First-principles data

Q: What does transition-state theory on RPBE//r²SCAN+rVV10 give for the reaction Si3H8(g) → SiH(SiH3)2* + H* (dissociative adsorption; SiH(SiH3)2 goes to the Ge atom and H to the Si atom) at neighbouring atoms of two dimers in one row (bare Si and bare Ge) on clean Si(001)-2×1 (2.36 nm² cell) (remark: r2SCAN+rVV10 missed its lab check on barriers; a state with two lone dangling bonds may have a lower, spin-polarized form)?
A: The log10 of the rate of crossing the barrier in s⁻¹ (from the gas at 1 Torr, per free site, 400 °C) is -3.9, the log10 of the rate of crossing the barrier in s⁻¹ (from the gas at 1 Torr, per free site, 600 °C) is -2.8, the log10 of the rate of crossing the barrier in s⁻¹ (from the gas at 1 Torr, per free site, 800 °C) is -2.1 and the log10 of the rate of crossing the barrier in s⁻¹ (from the gas at 1 Torr, per free site, 1000 °C) is -1.6.

Task: estimate the r²SCAN+rVV10 result for a top Hf atom (originally bonded to already come out onto the surface, 6.3 Å from its site, and has 6 F) carrying 2 CO on fluorinated monoclinic HfO2(-111), with 18.3 F per nm² (in a rebuilt form of the surface, 1.31 nm² cell) (remark: the surface has many rebuilt forms, and lower ones may exist; the surface is metastable, as it has a lower form).
Answer: Bader charge of the Hf atom 2.84 e, total Bader charge of the ligands 0.13 e, outward displacement of the Hf atom -0.41 Å, length of the Hf atom's shortest bond to the surface 2.09 Å and number of the Hf atom's remaining bonds to the surface 4

Task: estimate the transition-state theory on r²SCAN+rVV10 result for the reaction [C5H9O2]* + MoO2Cl2 → Cl* + [C5H9O2]MoO2Cl at a full inhibitor layer of pivalic acid (bound by tBuCOOH + NH2* → C5H9O2* + NH3; 3.4 per nm²) on amorphous Si3N4 with 4.3 NH2 and 4.3 NH per nm² (1.16 nm² cell, gas at 10 Pa) (remark: not checked against measurements; a higher saddle may lie on the way; an unconfirmed saddle; its edge-sharing tetrahedra may be unusually reactive; one patch of a glass that a learned potential made; the by-product is still bonded; the slab has a lower form; with estimated vibrations).
Answer: log10 of the reverse rate constant in s⁻¹ (400 °C) 6.1

Q: What does r²SCAN+rVV10 give for a surface Al atom (bonded to 6 Ru and 4 Al, and to O of the adsorbate; 0.2 Å below the adsorbate-free surface's top heavy atom) beside intact adsorbed WOCl4 on clean (110) surface of RuAl (surface coverage 1.00 nm⁻²) (remark: at best metastable, as a reacted form is lower)?
A: The shortest bond length Al-Ru is 2.41 Å, the longest bond length Al-Ru is 2.68 Å, the shortest bond length Al-Al is 2.79 Å, the longest bond length Al-Al is 3.01 Å and the bond length Al-O (to the adsorbate) is 1.99 Å.

Q: What does LC-ωPBE-D3(BJ)/SMD//B3LYP-D4 with no outer waters give for the aqueous conversion of [SnCl2(H2O)4]²⁺ (octahedral, singlet) to [SnCl2(H2O)5]²⁺ (pentagonal bipyramidal, singlet) (balanced by liquid water) (remark: not checked against measurements)?
A: The standard Gibbs energy change at 25 °C is 18.5 kJ/mol.

Task: estimate the r²SCAN ΔSCF on r²SCAN+rVV10 geometries result for a C atom (in a molecule with no bond to the surface; bonded to 3 H and C; one of 6 alike) of intact adsorbed 2,2,6,6-tetramethyl-3,5-heptanedione (enol) on α-cristobalite SiO2(101) slab with single (Q3) silanols at a coverage of 4.9 nm⁻² (surface coverage 0.61 nm⁻²) (remark: not checked against measurements).
Answer: core-level C 1s binding-energy shift (relative to C bonded to 3 H and C in gaseous Hthd, 1.54 Å from its heavy neighbour) -0.15 eV, initial-state part of the C 1s shift (relative to C bonded to 3 H and C in gaseous Hthd, 1.54 Å from its heavy neighbour) 0.55 eV and final-state (screening) part of the C 1s shift (relative to C bonded to 3 H and C in gaseous Hthd, 1.54 Å from its heavy neighbour) -0.70 eV

Q: What does transition-state theory on r²SCAN+rVV10 give for the reaction Nb-O + H2O → Nb-OH + H-O of one molecule with one Nb-O bond in amorphous Nb2O5 (at one 2 Å bond picked as typical, with the attacked Nb bonded to 6 O, and the leaving O to 2 Nb at an angle of 163° to the bond) (remark: not checked against measurements; a learned potential made the glass; other bonds change too; the search is unsure in glasses with a metal; rough, as the saddle's unstable mode wasn't resolved; the attacked bond doesn't fully break; no tunnelling or back reaction)?
A: The log10 of the rate per bond in s⁻¹ (in equilibrium with the gas at 1 bar, 400 °C) is 0.4 and the log10 of the rate per bond in s⁻¹ (in equilibrium with the gas at 1 bar, 900 °C) is 2.1.

Q: What does PBE0-D3(BJ)//ωB97X-D3(BJ) give for the electron-induced dipolar dissociation of gaseous SnHCl into Cl⁻ and SnH⁺ (remark: not checked against measurements)?
A: The thermochemical threshold energy at 0 K is 7.68 eV.